According to r²SCAN+rVV10, cubic FeCo(110)/cubic TiC(100) has a work of separation of 3.31 J/m², a shortest distance across of 2.00 Å and a contact potential of 0.392 eV. At the r²SCAN+rVV10 level, TiSi₂(010) (Cmcm)/tetragonal BaAl₂Te₄(100), coincidence cell 2 (remark: this method failed a lab check: work of separation) shows a work of separation of 0.958 J/m². At the r²SCAN+rVV10 level, hexagonal Ru₇B₃(0001)/trigonal AgScSe₂(0001), coincidence cell 3 (remark: this method failed a lab check: work of separation) shows a work of separation of 2.32 J/m². According to r²SCAN+rVV10, I4/mmm SnF4(001) on Fm-3m BaSe(100) has a work of separation of 0.366 J/m², a shortest distance across of 2.64 Å and an interface dipole of 2.64 eV. At the r²SCAN+rVV10 level, monoclinic Ni₃Sn₄(100)/cotunnite-type BaH₂(001), coincidence cell 4 (remark: this method failed a lab check: work of separation) shows a work of separation of 1.63 J/m². According to r²SCAN+rVV10, α-Al(100)/cubic AuZn(100) has a work of separation of 2.52 J/m², a shortest distance across of 2.47 Å and a contact potential of -0.652 eV. At the r²SCAN+rVV10 level, α-Al(111)/tetragonal TlInTe₂(110), coincidence cell 2 (remark: this method failed a lab check: work of separation) shows a work of separation of 0.376 J/m². According to r²SCAN+rVV10, C2/m CuAl(001) on Pm-3m RbGeI3(100), fit 3 (remark: this method failed a lab check: work of separation) has a work of separation of 1.03 J/m².